Formula & System & Functional & Remark & Result \\
\hline
2L MoSe2 (3R, AbA/BcB) & at +4% biaxial strain, sites lettered from the bottom, anions in capitals & r2SCAN+rVV10 & not checked against measurements & interlayer spacing between the facing atomic planes 3.172 Å; electrostatic potential step (vacuum above minus below) -62.8 mV; interlayer shear mode of rigid layers 17.5 cm-1; interlayer breathing mode of rigid layers 29.6 cm-1; splitting of the top two valence bands at K 67 meV; mean electrostatic potential at the upper layer's atoms minus the lower's -61.0 mV \\
antiparallel SnSe2 homobilayer with the stacking sequence AbC AcB & at -2% biaxial strain, sites lettered from the bottom, anions in capitals & r2SCAN+rVV10 & not checked against measurements & interlayer spacing between the facing atomic planes 3.161 Å; electrostatic potential step (vacuum above minus below) 11.3 mV; interlayer shear mode of rigid layers 15.1 cm-1; interlayer breathing mode of rigid layers 25.9 cm-1; mean electrostatic potential at the upper layer's atoms minus the lower's 14.0 mV; electron transfer from the lower layer to the upper -0.26 ×10¹² cm⁻² \\